compound	system	theory	near-Fermi-level density of states (DOS, window half-width ≈ 0.2 eV) [states/eV per atom]	elastic strain energy [meV per atom]	average in-plane normal stress (+ tensile, − compressive) [GPa]
C15 ZrCo₂	+1% biaxial strain in the (001) plane	GGA-PBEsol	1.256	2.639	3.086